First-principles data

| compound | space group | case | functional | remark | thermal expansion coefficient along the c axis at 300 K [10⁻⁶/K] | measured |
|---|---|---|---|---|---|---|
| 2H delafossite copper indium oxide | - | - | PBEsol | doubtful | 2.173 | - |
| delafossite copper scandium oxide | R-3m | - | PBEsol | doubtful | -2.156 | - |
| hcp magnesium | - | under 2 GPa | PBEsol | doubtful | 21.57 | Mg (P63/mmc) at ambient pressure: linear thermal expansion coefficient 27 10⁻⁶/K (along c, 293 K) |
| wurtzite cadmium selenide | - | - | PBEsol | doubtful | 2.669 | linear thermal expansion coefficient 2.45 10⁻⁶/K (wurtzite, along c, 300 K) |